{"compound": "single Ir adatom at a close-packed step on vicinal Cu(100)", "method": "transition-state theory on r²SCAN+rVV10", "remark": "this method missed its lab check on barriers; the adatom is metastable, as it's lower once it enters or rearranges the surface; the prefactor is assumed, and may be tenfold off", "Γ_ex per path for step descent at 25 °C [s⁻¹]": 43000, "Γ_ex per path for step descent at 100 °C [s⁻¹]": 1.6e+06, "Γ_ex per path for step descent at 250 °C [s⁻¹]": 1e+08, "Γ_ex per path for step descent at 400 °C [s⁻¹]": 1e+09}
{"compound": "single Mo adatom at a close-packed step on vicinal Rh(100)", "method": "transition-state theory on PBEsol", "remark": "the same calculation in r2SCAN+rVV10 missed its lab check on barriers; the prefactor is assumed, and may be tenfold off", "Γ_ex per path for step descent at 25 °C [s⁻¹]": 220, "Γ_ex per path for step descent at 100 °C [s⁻¹]": 24000, "Γ_ex per path for step descent at 250 °C [s⁻¹]": 4.9e+06, "Γ_ex per path for step descent at 400 °C [s⁻¹]": 9.3e+07}